Calculated properties

SnS2, nanosheet, isotropic in-plane strain of -1.2%
functional: GGA-PBEsol
ionization energy: 6.6 eV

ordered Sn0.5Ge0.5O2, nanosheet
functional: PBEsol+D3
ionization energy: 8.4 eV

ordered In0.5Ga0.5S0.5Se0.5, nanosheet, isotropic in-plane strain of +1.5%
functional: DFT-LDA
ionization energy: 5.7 eV

As5P, nanosheet
functional: HSE06 hybrid DFT
remark: doubtful
ionization energy: 4.3 eV

SnCdSe2, nanosheet
functional: r2SCAN meta-GGA
remark: doubtful
ionization energy: 5.2 eV

Pt3S2Te2Se2, nanosheet, isotropic in-plane strain of +1%
functional: GGA-PBEsol
ionization energy: 5.3 eV

Sb2SeS2, nanosheet, isotropic in-plane strain of +3%
functional: HSE06@PBE
ionization energy: 5.7 eV

Pb2SeTe, sheet
functional: HSE06 hybrid DFT
remark: doubtful
ionization energy: 4.6 eV

SnInSbTe4, nanosheet
functional: vdW-DF-cx
remark: doubtful
ionization energy: 5.3 eV

ordered W0.5Mo0.5O3, nanosheet, isotropic in-plane strain of -0.8%
functional: TASK
remark: doubtful
ionization energy: 8.6 eV

BiSbTe3, sheet, +4% uniaxial strain along a shortest lattice vector
functional: PBEsol+D3(BJ)
ionization energy: 5.2 eV

CdBr2, nanosheet
functional: GGA-PBEsol
ionization energy: 7.2 eV

CuCl2, nanosheet
functional: HSE03
remark: doubtful: this k-mesh is coarse for a metal
ionization energy: 7.8 eV

ordered WSSe0.5Te0.5, nanosheet
functional: DFT-LDA
remark: doubtful
ionization energy: 5.5 eV

SnGeS3, nanosheet, isotropic in-plane strain of +1%
functional: r2SCAN meta-GGA
ionization energy: 6.0 eV

PbI2, nanosheet, isotropic in-plane strain of -0.5%
functional: DFT-LDA
ionization energy: 6.3 eV

Ge3TeSeS4, nanosheet, same cell size and shape as Sn3TeSeS4
functional: r2SCAN meta-GGA
remark: doubtful
ionization energy: 6.3 eV

InGa2TeSe2, nanosheet, uniaxial ΔL/L0 = +2% along the in-plane direction orthogonal to a shortest lattice vector
functional: HSE06@PBE
remark: doubtful
ionization energy: 5.6 eV

Tl3Ga3Se4Te2, nanosheet
functional: GGA-PBEsol
remark: doubtful
ionization energy: 5.0 eV

ZrSnS2Se2, sheet
functional: r2SCAN+rVV10
remark: doubtful
ionization energy: 6.4 eV

SnMoS4, nanosheet, isotropic in-plane strain of +1.6%
functional: r2SCAN meta-GGA
ionization energy: 6.1 eV

TiSn2Se6, nanosheet
functional: r2SCAN meta-GGA
ionization energy: 6.0 eV

ordered GeS0.5Se1.5, nanosheet
functional: r2SCAN meta-GGA
remark: doubtful
ionization energy: 6.1 eV

Ge2Bi2Se5, nanosheet, isotropic in-plane strain of +1%
functional: HSE06 hybrid DFT
ionization energy: 5.9 eV

ordered BiOCl0.5Br0.5, nanosheet, isotropic in-plane strain of -2%
functional: DFT-LDA
ionization energy: 7.5 eV

Hf4Se3Te5, sheet, +0.75% biaxial strain in its plane
functional: r2SCAN meta-GGA
ionization energy: 5.0 eV

GeSb2Te4, nanosheet, uniaxial strain of +2% parallel to the shortest primitive vector, no Poisson relaxation
functional: DFT-LDA
remark: doubtful
ionization energy: 5.3 eV

Al2Si2P3Br3, nanosheet
functional: WC
remark: doubtful
ionization energy: 6.1 eV

CrOCl, sheet, -0.5% uniaxial strain in its plane, at right angles to a shortest lattice vector
functional: r2SCAN meta-GGA
ionization energy: 6.5 eV

VOCl, sheet
functional: r2SCAN meta-GGA
ionization energy: 5.8 eV

SnInBiTe4, nanosheet
functional: HSEsol
remark: doubtful
ionization energy: 5.5 eV

GaB3N2P2, nanosheet, uniaxial ΔL/L0 = +2% along the in-plane direction orthogonal to a shortest lattice vector
functional: HSEsol
remark: doubtful
ionization energy: 5.8 eV